Calculated properties

HBr-adsorbed AlN(10-10) (surface density 6.5 HBr nm⁻², no preadsorbed species), 0.93 nm² cell; r2SCAN+rVV10; number of broken back bonds in the cell 0.0
ZrO2 (polar orthorhombic, Pca2_1) co-doped with La on 12.5% and Ge on 6.25% of cation sites, with charge-compensating vacancies on 3.12% of the O sublattice, stress-free, one quasi-random Zr26La4Ge2O62 cell; r2SCAN+rVV10 (remark: the polar phase is strongly distorted; a more distorted form of the stress-free polar phase is lower); mean static permittivity (at fixed strain) 26.8; static permittivity along the long axis a (at fixed strain) 22.4; static permittivity along b (at fixed strain) 27.8; static permittivity along the polar axis c (at fixed strain) 30.2
single Ru atom adsorbed on a pseudomorphic Co bilayer on Cu(100); transition-state theory on r2SCAN+rVV10 with PBEsol's prefactor (remark: not checked against measurements; the added element's arrangement is assumed; the prefactor is assumed, and may be tenfold off); rate per path of exchange with a surface atom (25 °C) 6.8e-13 s⁻¹; rate per path of exchange with a surface atom (100 °C) 6.1e-08 s⁻¹; rate per path of exchange with a surface atom (250 °C) 0.027 s⁻¹; rate per path of exchange with a surface atom (400 °C) 37 s⁻¹
non-crystalline In–Ga–Zn oxide with [In]:[Ga]:[Zn] = 1:3:6, O atom (bonded to 2 Ga and 1 Zn; 3.79 Å from the defect) at an O vacancy (charge 0; the missing O was bonded to 1 In, 1 Ga and 1 Zn; nearest metals Ga at 1.7 Å, In at 1.8 Å, Zn at 2.5 Å, Zn at 3.3 Å and Zn at 3.5 Å); LAK on r2SCAN geometries (remark: such values missed their lab check; a learned potential made the glass); quadrupole coupling C_Q of ¹⁷O 4.88 MHz
bare Ru(0001), reaction AlMe2* → AlMe* + Me* (further dissociation; following AlMe3 → AlMe2* + Me*; the grafted Al is bonded to three Ru of the surface), 1.01 nm² cell; rev-vdW-DF2//r2SCAN+rVV10 (remark: not checked against measurements; a ligand had already left the adsorbed group, unlike in the equation; the starting fragment isn't quite the equation's; the surface rearranged as it relaxed); reaction energy (to the product, at the best site found) 0.36 eV
adsorbed SiHI2 on the Si-terminated (111) surface of CoSi2 at a preadsorbed Si coverage of 16.1 atoms nm⁻², 1.12 nm² cell; rev-vdW-DF2 (remark: this method missed its lab check on clean surfaces); formation energy (against HI(g), SiH4(g) and H2(g)) -2.33 eV
gaseous Zr(N(CH3)2)3Cp, 10 Pa in 100 Pa of N2; unimolecular rate theory on PBE0-D3(BJ) (remark: the same calculation in ωB97M-V missed its lab check on main-group rates); log10 of the total one-step unimolecular decomposition rate in s⁻¹ (100 °C) -9.2; log10 of the total one-step unimolecular decomposition rate in s⁻¹ (200 °C) -3.2; log10 of the total one-step unimolecular decomposition rate in s⁻¹ (300 °C) 0.6; log10 of the total one-step unimolecular decomposition rate in s⁻¹ (400 °C) 3.2; temperature at which the total one-step unimolecular decomposition rate reaches 0.01 s⁻¹ 230 °C
one N atom replacing one O atom in amorphous In-Ga oxide (In:Ga atomic ratio 1:2), at an O site originally bonded to Ga at 1.82 Å, In at 2.10 Å, In at 2.21 Å; r2SCAN (remark: a learned potential made the glass; not checked against measurements, and a related check on crystals missed; the RPA puts such levels lower in energy; one site in one model); transition level below conduction band (+1/-1) 1.03 eV
low quartz (SiO2), Al(Si)–As(Si), charge -1, spin 1/2, about C1 symmetry, nucleus: As with 4 O at 1.69 to 1.85 Å, part of the defect and with the most spin; PBEsol on HSE06 geometries (remark: this charge is never the stable one; the isotropic part lacks core polarization; in a test radical the isotropic part was over 25% off the all-electron value); isotropic ⁷⁵As hyperfine coupling a 3824 MHz; axial ⁷⁵As hyperfine coupling b (A∥ = a + 2b) 75.2 MHz
Si-H cleavage reaction between the OH⁻ anion and SiGe in aqueous media (cluster model: Si(GeH3)3-H), 3 further explicit waters, etchant at 1 mol/L, associative path; ωB97M-V/C-PCM//B3LYP-D4 (remark: this method missed its lab check; the change with temperature is unreliable); log10 of the Eyring rate per bond in s⁻¹ (80 °C, 1 mol/L of etchant) 0.2
second intermediate in the aqueous cleavage of the Hf-N bond of Hf(OH)3-NH2 (a cluster model of the oxidised surface of a nitride of Hf) by HF2⁻, 3 further explicit waters, etchant at 1 mol/L, a path on which the metal first binds the new group; at this point: with the bond whole and a new group other than water on the metal; ωB97M-V/SMD//B3LYP-D4; Hf-N Wiberg bond order (bond to the leaving group) 0.32; intrinsic atomic orbital charge on the central Hf 1.75 e; intrinsic atomic orbital charge on the leaving N -0.80 e
ionizing collision of an electron with a free Co(O)H2 molecule producing CoH2 + O⁺ + 2e; ωB97M-V//ωB97X-D3(BJ) (remark: not checked against measurements; unsure, as CCSD(T) disagrees; the double hybrid and the other functionals disagree; a species has a lower, rearranged form; the neutral has a lower form); thermochemical threshold energy at 0 K 16.47 eV
gaseous GaF2(NH2)⁺, doublet, cation of: amidodifluorogallium; ωB97X-D3(BJ); Hirshfeld charge on the Ga atom 0.96 e; Hirshfeld charge on each F atom -0.22 e; Hirshfeld charge on the amido ligand 0.48 e; Hirshfeld spin population on the Ga atom 0.05; Hirshfeld spin population on each F atom 0.00; Hirshfeld spin population on the amido ligand 0.95
N2H4* + F* -> NH2NH* + HF* on Mo (321); RPBE//rev-vdW-DF2 (remark: not checked against measurements); reaction energy (each species adsorbed separately) 1.06 eV
SnF4(001), reaction Sn(py)* + 4 F* → Sn vacancy + SnF4(py)(g) (py = pyridine) at a top Sn atom (originally bonded to 6 F), 1.65 nm² cell; HSE06-D3(BJ)//r2SCAN+rVV10 (remark: not checked against measurements); desorption energy of the etch product 4.39 eV
non-crystalline In–Ga–Zn oxide with [In]:[Ga]:[Zn] = 2:1:2, O atom (bonded to 2 Ga and 2 Zn; 2.91 Å from the defect) at an O vacancy holding two H (charge +2; as one H on metal and a hydroxyl; the missing O was bonded to 3 In and 1 Ga; nearest metals Ga at 1.8 Å, In at 2.3 Å, In at 2.5 Å, In at 2.5 Å and Ga at 3.6 Å); r2SCAN (remark: not checked against measurements; a learned potential made the glass; without the cell's charged background, about 0.2 eV higher per unit of positive charge; with the core hole its sign may differ); initial-state O 1s binding-energy shift (relative to its element's mean in the defect-free film) 0.05 eV; initial-state O 1s binding-energy shift (relative to the same atom without the defect) 0.25 eV
gas-phase electron–VO(NH2)2 collision process yielding the V(NH2)2⁺ fragment ion, a neutral O atom and 2 free electrons; ωB97M-V//ωB97X-D3(BJ) (remark: not checked against measurements; unsure, as CCSD(T) disagrees); thermochemical threshold energy at 0 K 13.35 eV
interstitial-type H defect near the boundary of non-crystalline Al2O3 on non-crystalline InGaZnO4, 0.5 Å into the amorphous InGaZnO4 from interface 1, bonded to 1 O at charge +1, bonded to 1 Ga + 1 Zn at charge -1; HSE06 (remark: one site in one model; one charge is only metastable; this method missed its lab check); transition level above valence band of amorphous Al2O3 (+1/-1) 3.59 eV; transition level below conduction band of amorphous Al2O3 (+1/-1) 1.85 eV
atomic H adsorbed on Al/Sc-terminated Al3Sc(111); r2SCAN+rVV10//rev-vdW-DF2 (remark: the same calculation in rev-vdW-DF2 missed its lab check); formation energy (against H2(g)) -0.51 eV
c-Si, point defect Zn(Si), net spin 2 μB at charge 0 and 1 μB at charge -1; HISS (remark: the spin is unsure; from an extrapolated curve; such barriers missed their lab check, and real ones can be far lower); classical capture barrier from the configuration-coordinate curves (electron capture at charge 0) 0.62 eV; classical capture barrier from the configuration-coordinate curves (hole capture at charge -1) 0.19 eV
a-Si3N4 with 4.3 NH2/nm² and 4.3 NH/nm², bis(acetylacetonato)dioxomolybdenum adsorbed on a full inhibitor layer of acetylacetone (enol) (bound by Hacac + NH2* → C5H7O2* + NH3; 3.4 per nm²), less one molecule per cell,, 1.16 nm² cell, gas at 10 Pa; transition-state theory on optB88-vdW//r2SCAN+rVV10 (remark: not checked against measurements; crowded by its periodic images; one patch of a glass that a learned potential made; the slab has a lower form; with estimated vibrations); log10 of the equilibrium fractional coverage by the intact molecule, ignoring reactions (250 °C) -2.6
amorphous HfO2 with 6.7 OH per 100 Å² of surface, reaction O-H* + Hf(MeCp)2Me2 → O-Hf(MeCp)2Me* + CH4 (Hf(MeCp)2Me2 = dimethylbis(methylcyclopentadienyl)hafnium) at a full inhibitor layer of (dimethylamino)trimethylsilane (bound by SiMe3(NMe2) + H* → SiC3H9* + C2H7N; 2.5 per nm²), less one molecule per cell,, 1.19 nm² cell; HSE06-D3(BJ)//r2SCAN+rVV10 (remark: not checked against measurements; one patch of a glass that a learned potential made; other bonds change too); reaction energy (from the separated reactants to the adsorbed products) -2.62 eV; reaction energy (from the separated reactants to the separated products) -2.45 eV
cubic diamond (C), point defect K(i), with the pure elements as reservoirs; rev-vdW-DF2 with HSE06 band edges (remark: a lower state may be missing; not converged with the cell's size; not checked against measurements); formation energy with Fermi level in mid gap 27.17 eV; most stable charge with Fermi level in mid gap 0.00 e
GaN in the flat-layer P6_3/mmc-type hexagonal structure (planarity imposed), with Ca on 16.7% and Ge on 16.7% of cation sites, stress-free, one quasi-random Ga32Ca8Ge8N48 cell; HSE06 on r2SCAN+rVV10 geometries (remark: not checked against measurements); energy relative to the wurtzite phase 405.5 meV per formula unit
RhF6* + B* -> RhF5* + BF* on Rh (111); harmonic transition-state theory on rev-vdW-DF2 (remark: this method missed its lab check on barriers); log10 of the forward rate constant in s⁻¹ (200 °C, per site at unit coverages) 7.1; log10 of the forward rate constant in s⁻¹ (300 °C, per site at unit coverages) 8.0; log10 of the forward rate constant in s⁻¹ (400 °C, per site at unit coverages) 8.7; log10 of the backward rate constant in s⁻¹ (300 °C, per site at unit coverages) -20.1
amorphous oxide of In and Zn in the atomic ratio 1:5, Zn atom (bonded to 4 O; 3.37 Å from the defect) at interstitial H (charge -1; as H on metal; nearest metals Zn at 1.6 Å, In at 2.1 Å, Zn at 2.6 Å, Zn at 3.2 Å and Zn at 3.2 Å); HSE06 on r2SCAN geometries (remark: such values missed their lab check; a learned potential made the glass; usually not the lowest form at this charge); quadrupole coupling C_Q of ⁶⁷Zn -17.1 MHz
S_Se in free-standing puckered monolayer SnSe; HSE06 (remark: the defect holds the carrier little better than the perfect sheet does; such values missed their lab check); transition level above valence band (0/-2) 1.82 eV; transition level below conduction band (0/-2) -0.22 eV; transition level relative to the vacuum level (0/-2) -2.95 eV
charge-compensated Pb-doped Hf0.5Zr0.5O2, space group Pbcn (No. 60), 3.12% cation-site doping, 1.56% of O sites vacant, stress-free, one quasi-random Zr16Hf15PbO63 cell; PBEsol (remark: not checked against measurements); shortest edge of the pseudocubic cell 4.964 Å; middle edge of the pseudocubic cell 5.201 Å; longest edge of the pseudocubic cell 5.673 Å
surface dissociation step H2(ad) → 2 H(ad) on tungsten(110); rev-vdW-DF2; H-H distance in the transition state (breaking bond) 1.05 Å; magnitude of the transition state's imaginary frequency (rigid slab) 716 cm-1; net Bader charge on the adsorbate in the transition state -0.31 e; zero-point correction to the forward barrier -0.07 eV
2H-WS2, point defect K(W); r2SCAN+rVV10 (remark: this charge state isn't settled); Bader charge of the K atom (defect charge -1) 0.63 e; Bader charge of the K atom (defect charge -3) 0.60 e
gaseous Ta(NMe2)2, name: bis(dimethylamido)tantalum; r2SCAN-D4//ωB97X-D3(BJ) (remark: not checked against measurements); vertical ionization energy 5.47 eV; adiabatic electron affinity 0.16 eV; anion vertical detachment energy 0.22 eV
amorphous In-Ga-Zn oxide (In:Ga:Zn = 5:1:6), O atom (bonded to 3 In at 2.03 to 2.23 Å), defect-free, quenched sample 2; LAK on r2SCAN geometries (remark: such values missed their lab check; a learned potential made the glass); quadrupole coupling C_Q of ¹⁷O 5.00 MHz